Crystal, Method, Remark, Shortest distance to an Nb atom at the most stable adsorption site [Å], "Adatom z coordinate at its ground-state site, with the clean surface's topmost atom at z = 0 [Å]", Atoms-in-molecules (AIM) charge at the lowest-energy site [e], "Adatom local spin magnetic moment, magnitude, by Hirshfeld analysis at the energetically most favourable site [Bohr magnetons]"
lone Ru adatom on two epitaxial Nb monolayers strained to the in-plane lattice of the underlying Mo(110), r2SCAN+rVV10, the added element's arrangement is assumed, 2.40, 1.75, -0.88, 0.00